| Crystal | Symmetry | Case | Theory | Remark | Result |
|---|---|---|---|---|---|
| beta-gallia | C2/m, No. 12 | Ca substitutional on Ga, charge 0, spin 1/2, on the Ga site with 6 O at a mean 2.00 Å, about C1 symmetry, nucleus: O with 3 Ga at 1.84 to 1.97 Å, 2.81 Å from the atom with the most spin | hybrid DFT (HSE06) | - | isotropic ¹⁷O hyperfine coupling a -12.1 MHz; axial ¹⁷O hyperfine coupling b (A∥ = a + 2b) -10.2 MHz; quadrupole coupling eQVzz/h of ¹⁷O 4.29 MHz; field-gradient asymmetry η 0.49; net spin on the atom (in its Voronoi cell) 0.056 electrons; net s spin on the atom (in its PAW sphere) 0.002 electrons |
| zinc(II) oxide | - | Na substitutional on Zn paired with a Na substitutional on Zn, charge -1, spin 1/2, about Cs symmetry, nucleus: O with 2 Zn at 1.98 Å and 2 Na at 2.25 to 2.27 Å, with the most spin | DD-PBE0 on HSE06 geometries | - | isotropic ¹⁷O hyperfine coupling a -43.9 MHz; axial ¹⁷O hyperfine coupling b (A∥ = a + 2b) -125 MHz; quadrupole coupling eQVzz/h of ¹⁷O -14.6 MHz; net spin on the atom (in its Voronoi cell) 0.856 electrons |
| ordered Hf0.5Zr0.5O2 | Pc, No. 7 | Pt substitutional on Hf, polar orthorhombic phase, Hf and Zr in alternate (001) planes, charge +1, spin 1/2, about C1 symmetry, nucleus: O with 1 Pt at 1.97 Å and 2 Zr at 2.06 to 2.22 Å, 2.91 Å from the atom with the most spin | PBEsol on HSE06 geometries | - | isotropic ¹⁷O hyperfine coupling a -6.63 MHz; axial ¹⁷O hyperfine coupling b (A∥ = a + 2b) -8.50 MHz; quadrupole coupling eQVzz/h of ¹⁷O -7.58 MHz; net spin on the atom (in its Voronoi cell) 0.050 electrons |
| HfSiO4 | I41/amd | Al on Si's site next to F on O's site, charge +1, spin 1/2, about C1 symmetry, nucleus: O with 1 Si at 1.63 Å and 2 Hf at 2.11 to 2.32 Å, 2.79 Å from the atom with the most spin | DD-PBE0 on HSE06 geometries | - | isotropic ¹⁷O hyperfine coupling a -5.24 MHz; axial ¹⁷O hyperfine coupling b (A∥ = a + 2b) -5.99 MHz; quadrupole coupling eQVzz/h of ¹⁷O 2.98 MHz; net spin on the atom (in its Voronoi cell) 0.032 electrons |
| bixbyite indium sesquioxide | - | As substitutional on O, charge +2, spin 1/2, about C1 symmetry, nucleus: O with 4 In at 2.12 to 2.25 Å, 2.95 Å from the atom with the most spin | hybrid DFT (HSE06) | this charge is never the stable one | isotropic ¹⁷O hyperfine coupling a -17.6 MHz; axial ¹⁷O hyperfine coupling b (A∥ = a + 2b) -9.06 MHz; quadrupole coupling eQVzz/h of ¹⁷O 2.04 MHz; field-gradient asymmetry η 0.56; net spin on the atom (in its Voronoi cell) 0.056 electrons; net s spin on the atom (in its PAW sphere) 0.002 electrons |
| HfO2 | Pca21 | Mg on Hf's site next to Sc on Hf's site, charge 0, spin 1/2, about C1 symmetry, nucleus: O with 2 Hf at 2.05 to 2.07 Å and 1 Sc at 2.16 Å, 2.67 Å from the atom with the most spin | r2SCAN on HSE06 geometries | a lower, rearranged state exists; the electron may be partly the host's own; in a test radical the isotropic part was over 25% off the all-electron value | isotropic ¹⁷O hyperfine coupling a -10.5 MHz; axial ¹⁷O hyperfine coupling b (A∥ = a + 2b) -11.1 MHz |
| baddeleyite (zirconium oxide) | - | In substitutional on Zr, charge +1, spin 1, about C1 symmetry, nucleus: O with 1 In at 2.08 Å and 2 Zr at 2.08 to 2.12 Å, 2.78 Å from the atom with the most spin | PBEsol on HSE06 geometries | a lower, rearranged state exists | isotropic ¹⁷O hyperfine coupling a -3.43 MHz; axial ¹⁷O hyperfine coupling b (A∥ = a + 2b) 4.40 MHz; quadrupole coupling eQVzz/h of ¹⁷O -1.84 MHz; net spin on the atom (in its Voronoi cell) 0.110 electrons |
| low quartz (silicon dioxide) | - | Mg substitutional on Si paired with a S substitutional on O, charge +1, spin 1/2, about C1 symmetry, nucleus: O with 2 Si at 1.62 Å, 2.95 Å from the atom with the most spin | PBEsol on HSE06 geometries | this charge is never the stable one | isotropic ¹⁷O hyperfine coupling a -8.55 MHz; axial ¹⁷O hyperfine coupling b (A∥ = a + 2b) -3.01 MHz; quadrupole coupling eQVzz/h of ¹⁷O -5.18 MHz; net spin on the atom (in its Voronoi cell) 0.023 electrons |
| α-aluminium oxide | - | C substitutional on Al paired with a Ga substitutional on Al, charge +3, spin 1, about C1 symmetry, nucleus: O with 3 Al at 1.88 to 2.02 Å, with the most spin | r2SCAN on HSE06 geometries | in a test radical the isotropic part was over 25% off the all-electron value | isotropic ¹⁷O hyperfine coupling a -45.0 MHz; axial ¹⁷O hyperfine coupling b (A∥ = a + 2b) -52.9 MHz |
| ZrSiO4 | I41/amd | vacancy of O next to a vacancy of O, charge +1, spin 1/2, about C2v symmetry, nucleus: O with 1 Si at 1.63 Å and 2 Zr at 2.05 to 2.29 Å, 5.52 Å from the atom with the most spin, mean of 2 alike | PBEsol on HSE06 geometries | - | isotropic ¹⁷O hyperfine coupling a -6.72 MHz; axial ¹⁷O hyperfine coupling b (A∥ = a + 2b) -0.57 MHz; quadrupole coupling eQVzz/h of ¹⁷O -2.75 MHz; net spin on the atom (in its Voronoi cell) 0.004 electrons |
| cubic yttrium(III) oxide | Ia-3, No. 206 | Al substitutional on Y paired with an Al substitutional on Y, charge +1, spin 1/2, on the Y site with 6 O at a mean 2.28 Å and the Y site with 6 O at a mean 2.28 Å, about C1 symmetry, nucleus: O with 1 Al at 1.97 Å and 2 Y at 2.50 to 2.52 Å, with the most spin | hybrid DFT (HSE06) | a lower, rearranged state exists | isotropic ¹⁷O hyperfine coupling a -48.6 MHz; axial ¹⁷O hyperfine coupling b (A∥ = a + 2b) -124 MHz; quadrupole coupling eQVzz/h of ¹⁷O -13.7 MHz; field-gradient asymmetry η 0.25; net spin on the atom (in its Voronoi cell) 0.836 electrons; net s spin on the atom (in its PAW sphere) 0.012 electrons |
| A-type lanthanum(III) oxide | - | Zn substitutional on La, charge 0, spin 1/2, about Cs symmetry, nucleus: O with 1 Zn at 2.01 Å and 3 La at 2.43 to 2.53 Å, 3.11 Å from the atom with the most spin, mean of 2 alike | DD-PBE0 on HSE06 geometries | a lower, rearranged state exists | isotropic ¹⁷O hyperfine coupling a -3.27 MHz; axial ¹⁷O hyperfine coupling b (A∥ = a + 2b) -5.25 MHz; quadrupole coupling eQVzz/h of ¹⁷O -2.83 MHz; net spin on the atom (in its Voronoi cell) 0.029 electrons |
| magnesia | - | Os substitutional on Mg, charge +2, spin 1, about D4h symmetry, nucleus: O with 6 Mg at 2.09 to 2.13 Å, 3.62 Å from the atom with the most spin, mean of 8 alike | r2SCAN on HSE06 geometries | in a test radical the isotropic part was over 25% off the all-electron value | isotropic ¹⁷O hyperfine coupling a -0.23 MHz; axial ¹⁷O hyperfine coupling b (A∥ = a + 2b) -0.18 MHz |
| rutile GeO2 | P42/mnm | Hg on Ge's site, charge +1, spin 1/2, about D2h symmetry, nucleus: O with 2 Ge at 1.83 Å and 1 Hg at 2.08 Å, 2.08 Å from the atom with the most spin, mean of 2 alike | PBEsol on HSE06 geometries | - | isotropic ¹⁷O hyperfine coupling a -76.4 MHz; axial ¹⁷O hyperfine coupling b (A∥ = a + 2b) -33.6 MHz; quadrupole coupling eQVzz/h of ¹⁷O 8.96 MHz; net spin on the atom (in its Voronoi cell) 0.202 electrons |